- aqueous conversion of [In(C3H2O4)(H2O)4]⁺ (octahedral, singlet, ligand bound by 2 carboxyl O) to [In(C3H2O4)(H2O)5]⁺ (capped trigonal prismatic, singlet, ligand bound by 2 carboxyl O), balanced by liquid water; ligand, in any protonation state: malonate: r2SCAN-D4/SMD//B3LYP-D4 with no outer waters (remark: not checked against measurements) standard Gibbs energy change at 25 °C 10.9 kJ/mol
- O vacancy near the interface of HfO<sub>2</sub>/SiO<sub>2</sub> on the Si(110) substrate, site bound to 4 Hf in a-HfO<sub>2</sub>, 2.9 Å away from interface 2, the first between SiO<sub>2</sub> and HfO<sub>2</sub>: HSE06 (remark: one site in one model; the defect moves or rebonds away from this site) net spin moment (charge state +2) 0.00 μB, shortest distance across the vacancy, Hf-Hf (charge state +2) 3.25 Å
- Al(acac) adsorbed on Ni(111), acac: acetylacetonate: optB88-vdW//rev-vdW-DF2 (remark: the same calculation in rev-vdW-DF2 missed its lab check) formation energy (against Al(s), CH4(g), H2O(g) and H2(g)) 1.78 eV
- w-aluminium nitride, Y dopant on an Al site paired with an Al monovacancy, N↑ − N↓ equivalent to 3 μB at q = 0 and 2 μB at q = -1: HISS (remark: the spin is unsure; such values missed their lab check) relaxation energy (charge 0, from the geometry of charge -1) 0.72 eV, Huang Rhys factor (charge 0, from the geometry of charge -1) 11, effective phonon energy (charge 0, along the 0/-1 configuration coordinate) 55 meV, relaxation energy (charge -1, from the geometry of charge 0) 0.71 eV, Huang Rhys factor (charge -1, from the geometry of charge 0) 11, effective phonon energy (charge -1, along the 0/-1 configuration coordinate) 57 meV
- monoclinic YAl<sub>3</sub>N<sub>4</sub> (space group #8), interstitial F atom, atomically ordered alloy, growth limit most favourable to defect formation, fluorine chemical potential of -5.03 eV measured from the element: r2SCAN with HSE06 band edges (remark: a lower state may be missing; the host itself is unstable; the chemical potentials are unsure; not checked against measurements) formation energy with Fermi level at valence band top (charge 0) 3.02 eV, formation energy with Fermi level at valence band top (charge -1) 4.40 eV, formation energy with Fermi level in mid gap 2.54 eV
- amorphous In-Ga-Zn-O (In:Ga:Zn = 1:3:2), Ga atom (bonded to 4 O; 3.81 Å from the defect) at an O vacancy (charge +2; the missing O was bonded to 1 In and 2 Ga; nearest metals Ga at 2.3 Å, In at 2.3 Å, Ga at 2.8 Å, Ga at 3.2 Å and Ga at 3.2 Å): HSE06 on r2SCAN geometries (remark: such values missed their lab check; a learned potential made the glass; the sign means little, as η is near 1) quadrupole coupling C_Q of ⁷¹Ga 18.8 MHz
- alpha-quartz SiO2 (space group P3221), Sn on Si's site next to a vacancy of O, net spin 1 μB at charge -1 and 0 μB at charge -2: HSE06 (remark: the same atoms are lower as another defect; such energies were too low in their lab check) vertical photoionization energy (electron release from charge -2) 2.03 eV, vertical emission energy if radiative (hole capture at charge -2) 5.79 eV
- ClF<sub>3</sub> adsorbed on Si<sub>0.5</sub>Ge<sub>0.5</sub>(100) terminated by OH at every dimer Si and H at every dimer Ge, on alternating sides of the row, undissociated, 0.82 molecules/nm²: RPBE-D3//r2SCAN+rVV10 (remark: not checked against measurements; one random arrangement of the alloy; at best metastable, as a reacted form is lower in r2SCAN+rVV10) adsorption energy (negative if bound) -0.85 eV